Computed values

We ran r2SCAN on an In atom (neighbours O at 2.05, 2.08, 2.11, 2.16 and 2.22 Å; nearest metal Ga at 3.00 Å; 5.55 Å from the defect) at an O vacancy (charge +1; the missing O was bonded to 2 In and 1 Ga; nearest metals In at 2.0 Å, In at 2.2 Å, Ga at 2.8 Å, Zn at 3.8 Å and Zn at 4.0 Å) in amorphous InGaZnO₄ with a low mass density of 5.53 g cm⁻³ (remark: not checked against measurements; a learned potential made the glass; this method's Ga and In couplings were 30 to 70% too small in two measured radicals; the isotropic part lacks core polarization; this form is never the stable one in HSE06) and found that its ¹¹⁵In isotropic hyperfine coupling constant is 24.5 MHz, its smallest-magnitude principal value of the ¹¹⁵In hyperfine tensor is 23.0 MHz, its principal ¹¹⁵In hyperfine coupling constant of intermediate magnitude is 23.4 MHz and its principal hyperfine parameter A_ii of ¹¹⁵In (largest in magnitude) is 27.2 MHz.
We ran r2SCAN on an In atom (neighbours O at 2.12, 2.14, 2.15 and 2.23 Å; nearest metal Zn at 3.12 Å; 2.04 Å from the defect) with the most spin in its sphere at an O vacancy (charge +1; the missing O was bonded to 2 In and 1 Zn; nearest metals Zn at 2.0 Å, In at 2.0 Å, In at 2.0 Å, In at 3.6 Å and Zn at 3.6 Å) in In-Zn-O in the amorphous phase (In:Zn at. ratio 2:1) (remark: not checked against measurements; a learned potential made the glass; the structure isn't a minimum in HSE06; it may ionize in a larger cell; this method's Ga and In couplings were 30 to 70% too small in two measured radicals; the isotropic part lacks core polarization; this form is never the stable one in HSE06) and found that its ¹¹⁵In isotropic hyperfine coupling constant is 4033 MHz, its smallest-magnitude principal value of the ¹¹⁵In hyperfine tensor is 3946 MHz, its principal ¹¹⁵In hyperfine coupling constant of intermediate magnitude is 3949 MHz and its principal hyperfine parameter A_ii of ¹¹⁵In (largest in magnitude) is 4205 MHz.
When an In atom (neighbours O at 2.10, 2.10, 2.15, 2.29 and 2.52 Å; nearest metal Ga at 2.90 Å; 4.45 Å from the defect) at an O vacancy holding one H (charge 0; as H on metal; the missing O was bonded to 1 In, 1 Ga and 1 Zn; nearest metals In at 2.0 Å, Zn at 2.1 Å, Ga at 2.5 Å, Ga at 3.2 Å and Zn at 3.5 Å) in non-crystalline In–Ga–Zn oxide with [In]:[Ga]:[Zn] = 1:2:1 is calculated with LAK on r2SCAN geometries (remark: not checked against measurements; a learned potential made the glass; the isotropic part lacks core polarization; this form is never the stable one in HSE06), the ¹¹⁵In isotropic hyperfine coupling constant is 1197 MHz, the smallest-magnitude principal value of the ¹¹⁵In hyperfine tensor is 1137 MHz, the principal ¹¹⁵In hyperfine coupling constant of intermediate magnitude is 1141 MHz and the principal hyperfine parameter A_ii of ¹¹⁵In (largest in magnitude) is 1313 MHz.
We ran LAK on r2SCAN geometries on an In atom (neighbours O at 2.08, 2.12, 2.17, 2.21 and 2.42 Å; nearest metal In at 3.18 Å; 2.01 Å from the defect) at an O vacancy (charge +1; the missing O was bonded to 2 In and 1 Ga; nearest metals Ga at 1.9 Å, In at 2.0 Å, In at 2.7 Å, In at 3.3 Å and In at 3.5 Å) in In-Ga-O in the amorphous phase (In:Ga at. ratio 2:1) (remark: not checked against measurements; a learned potential made the glass; it may ionize in a larger cell; the isotropic part lacks core polarization; this form is never the stable one in HSE06) and found that its ¹¹⁵In isotropic hyperfine coupling constant is 902 MHz, its smallest-magnitude principal value of the ¹¹⁵In hyperfine tensor is 858 MHz, its principal ¹¹⁵In hyperfine coupling constant of intermediate magnitude is 861 MHz and its principal hyperfine parameter A_ii of ¹¹⁵In (largest in magnitude) is 987 MHz.